Calculated properties

1. rocksaline MgMoN₂: r2SCAN static dielectric constant κ 15.2
2. Al₂LiNbO₆ (#146): r2SCAN static dielectric constant κ 14.6
3. Cd₂Mg₂STe₃ (#8): r2SCAN static dielectric constant κ 8.7
4. ordered In₀.₂Al₀.₈Sb (#44), (001) plane strained biaxially by -1.5%: r2SCAN static dielectric constant κ 12.3
5. orthorhombic perovskite strontium zirconate (#62), strained +2.25% in shear between [010] and [100]: r2SCAN static dielectric constant κ 35.8; vs expt.: unstrained SrZrO3 (perovskite, Pnma): static permittivity 30 (ceramic)
6. La2Br4ICl (Amm2), at 4 GPa: r2SCAN static dielectric constant κ 9.3
7. FrLaS₂ (#194), with the lattice vectors of FrLuS₂: r2SCAN static dielectric constant κ 11.0
8. K2MgZnSTe2 (Cm): r2SCAN static dielectric constant κ 9.2
9. AuLaO₂ (#166): r2SCAN static dielectric constant κ 12.9
10. KO₂Y (#194): PBEsol static dielectric constant κ 13.9
11. Cd2ZnF6 (P-3m1): PBEsol static dielectric constant κ 28.2
12. Cd₂SiTe₄ (#121), with the lattice vectors of Mg₂SiTe₄: GAM static dielectric constant κ 12.2